SrNi4O8 [R-3m]
functional: r²SCAN+U
highest magnetic moment on any atom: 1.68 μ_B
net magnetization: 0.00 T
energy by which FM order is favored over the best competing order: -3 meV per magnetic atom

MnFeCo6 [Amm2]
functional: r²SCAN+rVV10
highest magnetic moment on any atom: 3.36 μ_B
net magnetization: 2.30 T
Fermi-level spin polarization magnitude: 61 %
energy by which FM order is favored over the best competing order: 144 meV per magnetic atom